We ran PW6B95-D3(BJ)//ωB97X-D3(BJ) on an intermediate of the gas-phase protolysis HfI4 + (CH3)2NNH2 → Hf(CH3N(CH3)NH)I3 + HI (singlet state, with the old H-N and the new Hf-N as its only reacting bonds) (remark: not checked against measurements) and found that its enthalpy relative to the separated reactants at 298 K is -1.3 kJ/mol.
We ran PW6B95-D3(BJ)//ωB97X-D3(BJ) on the reactant complex of the gas-phase protolysis MoCp2Cl2 + HCl → MoCpCl3 + CpH (singlet) (remark: not checked against measurements) and found that its enthalpy relative to the separated reactants at 298 K is -41.6 kJ/mol.